Computed values

gas-phase dissociation CuCp(CNMe) → Cu(CNMe) + Cp, CNMe: methyl isocyanide; PBE0-D3(BJ)//ωB97X-D3(BJ) (remark: not checked against measurements); bond dissociation energy (BDE) at 0 K: 3.66 eV
the gas-phase dissociation MePO3H2 → CH2P(O)(OH)2 + H, parent molecule: methylphosphonic acid; r2SCAN-D4//ωB97X-D3(BJ) (remark: not checked against measurements); bond dissociation energy (BDE) at 0 K: 4.20 eV
the gas-phase dissociation TiCl3(NCO) → TiCl3 + NCO; PBE0-D3(BJ)//ωB97X-D3(BJ) (remark: not checked against measurements); bond dissociation energy (BDE) at 0 K: 3.97 eV
splitting of LiF(g) into atomic lithium and atomic fluorine; PBE0-D3(BJ)//ωB97X-D3(BJ) (remark: not checked against measurements); bond dissociation energy (BDE) at 0 K: 5.61 eV
gas-phase dissociation GaMe(NH2)2 → GaMe(NH2) + NH2; CCSD(T)//ωB97X-D3(BJ) (remark: not checked against measurements); bond dissociation energy (BDE) at 0 K: 3.94 eV
the gas-phase dissociation GeH2Me → GeHMe + H; CCSD(T)//ωB97X-D3(BJ) (remark: not checked against measurements); bond dissociation energy (BDE) at 0 K: 2.38 eV
gas-phase dissociation AlMe3(NHMe2) → AlMe2(NHMe2) + CH3; PBE0-D3(BJ)//ωB97X-D3(BJ) (remark: not checked against measurements); bond dissociation energy (BDE) at 0 K: 3.52 eV
splitting of a free ClCN molecule into neutral CN and Cl fragments, parent molecule: cyanogen chloride; PBE0-D3(BJ)//ωB97X-D3(BJ) (remark: not checked against measurements); bond dissociation energy (BDE) at 0 K: 4.59 eV
the gas-phase dissociation PhCF3 → C7H4F3 (SMILES FC(F)(F)c1[c]cccc1) + H, parent molecule: trifluoromethylbenzene; B2GP-PLYP-D3(BJ)//ωB97X-D3(BJ) (remark: not checked against measurements); bond dissociation energy (BDE) at 0 K: 4.84 eV
the gas-phase dissociation TeCl(NH2) → TeCl + NH2; ωB97M-V//ωB97X-D3(BJ) (remark: not checked against measurements); bond dissociation energy (BDE) at 0 K: 2.33 eV
gas-phase dissociation SnH(OMe)2 → SnH(OMe) + OCH3; CCSD(T)//ωB97X-D3(BJ) (remark: not checked against measurements); bond dissociation energy (BDE) at 0 K: 1.80 eV
reaction SnH2(OH)(g) → SnH2(g) + OH(g); CCSD(T)//ωB97X-D3(BJ) (remark: not checked against measurements); bond dissociation energy (BDE) at 0 K: 2.73 eV
gas-phase dissociation SnMe4 → SnMe3 + CH3; CCSD(T)//ωB97X-D3(BJ) (remark: not checked against measurements); bond dissociation energy (BDE) at 0 K: 3.01 eV
splitting of a free AgCl(CO) molecule into neutral Ag(CO) and Cl fragments; B2GP-PLYP-D3(BJ)//ωB97X-D3(BJ) (remark: not checked against measurements); bond dissociation energy (BDE) at 0 K: 4.19 eV
splitting of a free MoCl3(NH2) molecule into neutral MoCl2(NH2) and Cl fragments; CCSD(T)//ωB97X-D3(BJ) (remark: not checked against measurements); bond dissociation energy (BDE) at 0 K: 3.31 eV
gas-phase dissociation HfCl3(NHMe) → HfCl3 + NHMe; B2GP-PLYP-D3(BJ)//ωB97X-D3(BJ) (remark: not checked against measurements); bond dissociation energy (BDE) at 0 K: 4.49 eV
gas-phase dissociation AlCl2(NMe2) → AlCl(NMe2) + Cl; r2SCAN-D4//ωB97X-D3(BJ) (remark: not checked against measurements); bond dissociation energy (BDE) at 0 K: 5.00 eV
the gas-phase dissociation CHCl → CCl + H; PBE0-D3(BJ)//ωB97X-D3(BJ) (remark: not checked against measurements; a ground state's spin is unsure); bond dissociation energy (BDE) at 0 K: 3.22 eV
gas-phase dissociation Zr(NHMe)(OMe)3 → Zr(NHMe)(OMe)2 + OCH3; r2SCAN-D4//ωB97X-D3(BJ) (remark: not checked against measurements); bond dissociation energy (BDE) at 0 K: 4.59 eV
the gas-phase dissociation IrBr3 → IrBr2 + Br; CCSD(T)//ωB97X-D3(BJ) (remark: not checked against measurements); bond dissociation energy (BDE) at 0 K: 2.01 eV
gas-phase dissociation AlCl3(NCMe) → AlCl2(NCMe) + Cl, NCMe: acetonitrile; CCSD(T)//ωB97X-D3(BJ) (remark: not checked against measurements); bond dissociation energy (BDE) at 0 K: 5.34 eV
the gas-phase dissociation AsO(OH) → As(OH) + O; r2SCAN-D4//ωB97X-D3(BJ) (remark: not checked against measurements); bond dissociation energy (BDE) at 0 K: 5.61 eV
the gas-phase dissociation Cu(OMe)2 → Cu(OMe) + OCH3; B2GP-PLYP-D3(BJ)//ωB97X-D3(BJ) (remark: not checked against measurements; the double hybrid and the other functionals disagree); bond dissociation energy (BDE) at 0 K: 1.83 eV
gas-phase dissociation ZnEt(CF3) → Zn(CF3) + C2H5; PBE0-D3(BJ)//ωB97X-D3(BJ) (remark: not checked against measurements); bond dissociation energy (BDE) at 0 K: 2.75 eV